When (ethylcyclopentadienyl)(pyrrolyl)ruthenium adsorbed on a full inhibitor layer of bis(dimethylamino)dimethylsilane (bound by SiMe2(NMe2)2 + H* → SiC4H12N* + C2H7N; 2.1 per nm²) on amorphous SiO2 with 4.1 OH per nm² (1.45 nm² cell) is calculated with transition-state theory on optB88-vdW//r2SCAN+rVV10 (remark: not checked against measurements; one patch of a glass that a learned potential made; the slab has a lower form; with estimated vibrations), the Arrhenius activation energy of molecular desorption (250 °C) is 0.85 eV, the log10 of the rate constant of molecular desorption in s⁻¹ (150 °C) is 7.8, the log10 of the rate constant of molecular desorption in s⁻¹ (250 °C) is 9.8 and the log10 of the rate constant of molecular desorption in s⁻¹ (350 °C) is 11.1. We ran transition-state theory on r2SCAN+rVV10 on tetrakis(ethylmethylamido)hafnium adsorbed on Ru(0001), with a quarter layer of O in hcp hollows (2×2) (1.01 nm² cell) (remark: not checked against measurements; crowded by its periodic images) and found that its Arrhenius activation energy of molecular desorption (250 °C) is 2.97 eV, its log10 of the prefactor of molecular desorption in s⁻¹ (250 °C) is 23.4, its log10 of the rate constant of molecular desorption in s⁻¹ (150 °C) is -11.9, its log10 of the rate constant of molecular desorption in s⁻¹ (250 °C) is -5.1, its log10 of the rate constant of molecular desorption in s⁻¹ (350 °C) is -0.6 and its log10 of the rate constant of molecular desorption in s⁻¹ (450 °C) is 2.7. We ran transition-state theory on optB88-vdW//r2SCAN+rVV10 on tricarbonyl(1,3-cyclohexadiene)ruthenium adsorbed on amorphous Al2O3 with 7.2 OH per nm² (1.11 nm² cell) (remark: not checked against measurements; one patch of a glass that a learned potential made; the slab has a lower form) and found that its Arrhenius activation energy of molecular desorption (250 °C) is 0.97 eV, its log10 of the rate constant of molecular desorption in s⁻¹ (150 °C) is 6.7, its log10 of the rate constant of molecular desorption in s⁻¹ (250 °C) is 9.0, its log10 of the rate constant of molecular desorption in s⁻¹ (350 °C) is 10.5 and its log10 of the rate constant of molecular desorption in s⁻¹ (450 °C) is 11.5. When MoCl5 adsorbed on a full inhibitor layer of diethyl sulfide (bound by Et2S → C2H5S* + C2H5*; 2.7 per nm²), less one molecule per cell, on pristine W(110) (1.48 nm² supercell) is calculated with transition-state theory on optB88-vdW//r2SCAN+rVV10 (remark: not checked against measurements; the inhibitors move aside, over an unknown barrier; with estimated vibrations), the Arrhenius activation energy of molecular desorption (400 °C) is 5.65 eV, the log10 of the rate constant of molecular desorption in s⁻¹ (250 °C) is -36.8, the log10 of the rate constant of molecular desorption in s⁻¹ (400 °C) is -24.6 and the log10 of the rate constant of molecular desorption in s⁻¹ (550 °C) is -16.9. We ran transition-state theory on r2SCAN+rVV10 on tetrakis(dimethylamido)hafnium adsorbed on a full inhibitor layer of dichlorodimethylsilane (bound by SiMe2Cl2 + H* → SiC2H6Cl* + HCl; 2.6 per nm²), less one molecule per cell, on amorphous Si3N4 with surface densities of 4.3 NH2 and 4.3 NH per nm² (1.16 nm² supercell) (remark: not checked against measurements; one patch of a glass that a learned potential made; the slab has a lower form; with estimated vibrations) and found that its Arrhenius activation energy of molecular desorption (250 °C) is 0.78 eV, its log10 of the prefactor of molecular desorption in s⁻¹ (250 °C) is 19.1, its log10 of the rate constant of molecular desorption in s⁻¹ (150 °C) is 9.8, its log10 of the rate constant of molecular desorption in s⁻¹ (250 °C) is 11.6 and its log10 of the rate constant of molecular desorption in s⁻¹ (350 °C) is 12.8.